Computed values

DFT-r2SCAN run on baddeleyite-type hafnium oxide, Ru interstitial, total magnetic moment 2 μB for q = +2 and 1 μB for q = +1 (remark: the spin is unsure; the host also self-traps holes; such values missed their lab check) finished: free-to-bound emission linewidth at 0 K (hole capture in charge state +1) = 0.49 eV
HISS run on 4H-silicon carbide, Rh at the Si position, h configuration on the Si sublattice, M(q = -1) = 2 μ_B, M(q = -2) = 3 μ_B (remark: such values missed their lab check) finished: free-to-bound emission linewidth at 0 K (hole capture in charge state -2) = 0.40 eV
DD-r2SCAN run on beta-silicon nitride, antisite Si on the N sublattice neighboring a N vacancy, on N bonded to 3 Si at 1.73 Å on average and N bonded to 3 Si at 1.74 Å on average, magnetization 0 μB per cell at charge +2 and 1 μB per cell at charge +1, not the lowest-energy form at charge +1 (remark: such values missed their lab check) finished: emission bandwidth at 0 K for electron capture by a center of charge +2 = 0.55 eV, free-to-bound emission linewidth at 0 K (hole capture in charge state +1) = 0.55 eV